First-principles data

Al4As3Bi (P3m1), neutral V_{Al} (site 3 of 4), 32 atoms/cell by hybrid DFT (HSE06) (remark: doubtful: the step to a band edge, which was taken from another method's bands, may not hold here) → theoretical highest occupied to lowest unoccupied eigenvalue gap 0.000 eV